## first intermediate in the aqueous cleavage of the B-O bond of B(OH)2-OSi(OH)3 (a cluster model of borosilicate glass) by HF2⁻, 3 further explicit waters, etchant at 1 mol/L, associative path; at this point: adduct
B3LYP-D4/C-PCM results
B–O_LG distance (LG: leaving group): 1.450 Å
d(B–F) of the new bond: 1.423 Å
new bond–leaving group bond angle: 109 deg

## Hf0.5Zr0.5O2 (polar orthorhombic Pca2₁) doped with Nd on 12.5% of the cation sublattice and charge-balanced by vacancies on 3.12% of O sites, fully relaxed, single Hf14Zr14Nd4O62 SQS
r²SCAN+rVV10 results
CN_eff(O): 3.3
d_mean(O), bond length: 2.147 Å

## single F-for-O substitution in an amorphous oxide with cation composition In:Ga:Zn = 2:1:1
HISS results
remark: a learned potential made the glass; not checked against measurements; some sites trap no further electrons; some of its traps are shallow in r2SCAN, and may ionise in a larger cell
σ of ε(+1/-1) over sites: 0.40 eV

## gaseous CoCp(C2H4)⁺, cation of: (cyclopentadienyl)(ethylene)cobalt
ωB97M-V//ωB97X-D3(BJ) results
lowest-energy spin multiplicity: 4

## gaseous NbF2Cl⁻, quartet, anion of: chlorodifluoroniobium
B2GP-PLYP-D3(BJ)//ωB97X-D3(BJ) results
remark: a ground state's spin is unsure
ΔEel(quartet → doublet): 0.07 eV

## excess K atom in non-crystalline Ta4N5, starting positions at the largest voids, after relaxation, mean over sites
RPBE on r²SCAN geometries results
remark: the same calculation in r2SCAN missed its lab check; a learned potential made the glass; single hops understate the barrier to diffusion
activation energy of the lowest-barrier elementary jump: 3.45 eV
saddle-point solution energy of the lowest-barrier hop vs. bulk K: 4.89 eV

## CH3CCHCCH2/NiSi(111) with mixed Ni/Si termination
optB88-vdW//rev-vdW-DF2 results
remark: the same calculation in rev-vdW-DF2 missed its lab check
formation energy with CH4(g) and H2(g) as reference states: 4.02 eV

## gas-phase dissociation i-C3F7OCH3⁻ (in loosely held pieces) → CH3OCFCF3 + CF3⁻, parent molecule: heptafluoroisopropyl methyl ether
ωB97M-V//ωB97X-D3(BJ) results
remark: not checked against measurements
0 K dissociation energy: 2.65 eV

## an isolated pair of neutral Cr and Ge atoms, lowest electronic state found, head-on collision, by centre-of-mass energy
scalar-relativistic PBE0 results
remark: not checked against measurements
turning-point distance for a collision energy of 1000 eV: 0.535 Å
turning-point distance for a collision energy of 3000 eV: 0.3777 Å

## gaseous AlCl2(hfac), name: dichloro(hexafluoroacetylacetonato)aluminium
binary-encounter-Bethe (BEB) theory on Hartree-Fock orbitals with an ωB97M-V threshold results
remark: not checked against measurements
total electron ionization (EI) cross-section maximum: 21.8 Å²
electron ionization (EI) cross-section peak energy: 98 eV

## the reaction Ti(CH3)2Cp2(g) + 3 Al(C2H5)3(g) → Al3Ti(s) + 12/5 CpH(g) + 9 C2H4(g) + 53/10 H2(g)
optB88-vdW//rev-vdW-DF2 results
remark: this method missed its lab check, putting depositions too far uphill
ΔEel for the reaction: 9.69 eV
ΔrG at 200 °C, pi = 1 bar for every gas: 0.40 eV
ΔrG at 300 °C, pi = 1 bar for every gas: -1.23 eV
ΔrG at 400 °C, pi = 1 bar for every gas: -2.84 eV

## O vacancy with 2 La in place of Hf and Zr beside it near the interface of orthorhombic Hf0.5Zr0.5O2(100) on amorphous SiO2, at a depth of 0.3 Å in orthorhombic Hf0.5Zr0.5O2, measured from interface 1
HSE results
remark: one site in one model
net spin polarization N↑ − N↓ in charge state -2: 0.00 Bohr magnetons

## amorphous oxide with a metal composition of In:Ga:Zn = 2:1:2, O atom (bonded to 2 In, 1 Ga and 1 Zn; 3.00 Å from the defect) at interstitial H (charge -1; as a hydroxyl; nearest metals Ga at 2.3 Å, In at 2.4 Å, Zn at 2.7 Å, In at 2.7 Å and Zn at 2.8 Å)
r²SCAN results
remark: such values missed their lab check; a learned potential made the glass; it may ionize in a larger cell; metals trap two of the electrons, and in HSE06 such forms are almost never as stable as charge +1
¹⁷O quadrupole coupling C_Q (eQV_zz/h): -1.91 MHz
electric-field-gradient (EFG) asymmetry η: 0.85

## α-Al2O3 [#167], Mo_{Al}, most stable configuration of each charge state
DD-r²SCAN results
remark: the supercell may bias an open shell's anisotropy; not checked against measurements
algebraically smallest eigenvalue of Pij, the elastic dipole tensor, in the -1 charge state with EF at the valence-band edge (positive if the crystal expands): 9.9 eV
middle principal elastic dipole moment at charge -1, Fermi level at VBM (sign convention: positive expands the crystal): 24.1 eV
elastic dipole tensor, max. principal value (q = -1, EF at VBM, > 0 for expansion): 24.1 eV

## InSb [F-43m], cleavage on the (110) plane, cut between atomic planes 2.32 Å apart, with In and Sb outermost on both sides
r²SCAN results
remark: on a k-mesh that may miss the band edges
theoretical band-gap energy at an unrelaxed cleavage opening of 0.15 Å: 0.00 eV
theoretical band-gap energy at an unrelaxed cleavage opening of 0.3 Å: 0.00 eV
theoretical band-gap energy at an unrelaxed cleavage opening of 0.45 Å: 0.00 eV
theoretical band-gap energy at an unrelaxed cleavage opening of 0.6 Å: 0.06 eV
theoretical band-gap energy at an unrelaxed cleavage opening of 0.69 Å: 0.07 eV
theoretical band-gap energy at an unrelaxed cleavage opening of 0.8 Å: 0.07 eV

## SiO adsorbed on Al-terminated Al3Ta(110)
detailed balance with unit sticking on optB88-vdW//rev-vdW-DF2 results
remark: the same calculation in rev-vdW-DF2 missed its lab check on binding energies
log10(kd/s⁻¹) for desorption at 200 °C: -5.7
log10(kd/s⁻¹) for desorption at 300 °C: -1.8
log10(kd/s⁻¹) for desorption at 400 °C: 0.8

## gas-phase reaction Ti(NMe2)3(Me-amd) → Ti(NMe2)2(Me-amd) + NMe2, Me-amd: N,N'-dimethylacetamidinato
r²SCAN-D4//PBE0-D3(BJ) results
remark: not checked against measurements
bond dissociation enthalpy at 298 K: 273.1 kJ/mol

## 6-layer stack of H-MoTe2 in AbA BcB AbA BcB AbA BcB stacking, stacking listed bottom to top, anions in uppercase
rev-vdW-DF2 with spin-orbit coupling results
remark: not checked against measurements
valence band maximum at the K point with respect to the top-surface vacuum level: -4.945 eV
VBM weight on layer 1 from the bottom: 0.00 %
VBM weight on layer 2 from the bottom: 22 %
VBM weight on layer 3 from the bottom: 2 %
VBM weight on layer 4 from the bottom: 45 %
VBM weight on layer 5 from the bottom: 2 %

## amorphous SiN:H containing 20 at.% hydrogen (modeled as Si44N62H26), reaction Si-N + HF → Si-F + H-N of one molecule with one Si-N bond, averaged over 3 representative bonds
PBE0-D3(BJ) on r²SCAN+rVV10 geometries results
remark: barely checked against measurements; the glass is a bond-switching model; probably about 0.2 eV too low, to judge by coupled cluster on molecules; many such bonds gave no path; at some sites the attacked bond doesn't fully break; at some sites a higher saddle may lie on the way
saddle-point energy (isolated molecule + pristine glass taken as zero): 0.85 eV
ΔE‡ relative to the molecule's lowest minimum beside the bond: 1.03 eV

## amorphous Si3N4 film surface with NH2 and NH site densities of 4.3 and 4.3 nm⁻², respectively, PH3 adsorbed, surface cell area 1.16 nm²
optB88-vdW//r²SCAN+rVV10 results
remark: not checked against measurements; one patch of a glass that a learned potential made; the slab has a lower form
molecular adsorption energy, E(surface + molecule) − E(surface) − E(molecule): -0.40 eV

## otherwise pristine 2×1-reconstructed silicon (001) surface, band of the Si-H stretch of SiH bonded to three Si (one mode per cell) at the reacting site before the step H* + Cl* → HCl(g) (at neighbouring atoms of two dimers in one row (Si-H and Ge-Cl)), 2.4 nm² surface cell
rev-vdW-DF2 results
d_avg of the bonds involved in the stretching mode: 1.503 Å

## C [Fd-3m], Mo on C's site, neutral, 2 unpaired electrons, 1e20 defects/cm³
HSE06 (partly with r²SCAN force constants) + T-matrix and Boltzmann transport results
remark: the same calculation in r2SCAN missed its lab check; leaves out scattering by the defect's spin or reorientation; from a small supercell, whose images affect the defect strongly
lattice thermal conductivity reduction at 300 K: 81 %
defect-induced thermal resistivity at 300 K: 1.6 m K/kW

## gaseous GeF3Br, name: bromotrifluorogermane
ωB97M-V//ωB97X-D3(BJ) results
ionization energy without geometry relaxation: 12.25 eV

## excess Au atom in non-crystalline TaC, starting positions at the largest voids, after relaxation, mean over sites
r²SCAN results
remark: a learned potential made the glass
electrons lost by Au at the lowest-barrier hop's transition state (Bader analysis): -0.59 e
volume enclosed by the zero-flux surfaces around Au at the lowest-barrier hop's saddle point: 22.1 Å3
atomic magnetic moment of Au at the saddle of the minimum-barrier hop: 0.0 Bohr magnetons
distance from Au to its nearest atom at the easiest hop's saddle: 2.35 Å